With r2SCAN+rVV10, we obtain for As4PtSi2 (R-3) a volume per atom of 20.9 Å^3/atom.
With DFT (r2SCAN), we obtain for I6NaNbV (P4_2/m) a formation enthalpy of -0.82 eV atom⁻¹.